Computed values

When the reaction N-[C2H6ClSi]* + HfCl4 → N-HfCl3* + [C2H6ClSi]Cl at a full inhibitor layer of dichlorodimethylsilane (bound by SiMe2Cl2 + H* → SiC2H6Cl* + HCl; 2.6 per nm²), less one molecule per cell, on a-Si₃N₄ with 4.3 NH₂/nm² and 4.3 NH/nm² (1.16 nm² cell) is calculated with r2SCAN+rVV10 (remark: not checked against measurements; its edge-sharing tetrahedra may be unusually reactive; one patch of a glass that a learned potential made; the slab has a lower form), the net reaction energy with reactants and products at infinite separation is 0.46 eV.
We ran r²SCAN on defect complex of an oxygen vacancy and an added fluorine atom near the a-SiO₂/a-InGaZnO₄ heterointerface (model 2) (1.7 Å into the amorphous SiO2 from interface 1) (remark: one site in one model; includes a wider rearrangement of the stack; a nearby site is lower; a lower state of another sort isn't counted; not checked against measurements) and found that its ΔE of the passivation reaction with F₂ molecules as reference, E_F = midgap of a-InGaZnO₄ (ΔE < 0 exothermic) is -4.87 eV and its defect passivation energy using HF precursor, 1/2 H₂ released, mid-gap Fermi level of amorphous InGaZnO₄ (negative = energy released) is -2.05 eV.
We ran harmonic transition-state theory on rev-vdW-DF2 on the reaction SiCl₃F* → SiCl₂F* + Cl* on Ru/Si-terminated CsCl-type RuSi(110) (remark: this method missed its lab check on barriers; DFT didn't follow the whole path) and found that its log10 k_fwd (s⁻¹) at 200 °C is 5.6, its log10 k_fwd (s⁻¹) at 300 °C is 6.7, its log10 k_fwd (s⁻¹) at 400 °C is 7.4, its log10 of the reverse rate constant in s⁻¹ at 300 °C, per site at unit coverages is -2.0 and its base-10 logarithm of the reactive sticking coefficient at 300 °C is -6.3.
When the F-O pair (F on Cu's site and interstitial O) in Cu (Fm-3m) (108-site supercell) is calculated with r²SCAN, the F–O separation in the most stable configuration found is 2.48 Å.